Calculated properties

ordered LaIn0.75Ga0.25 [No. 166]
functional: HSEsol+SOC
theoretical bandgap: 0.00 eV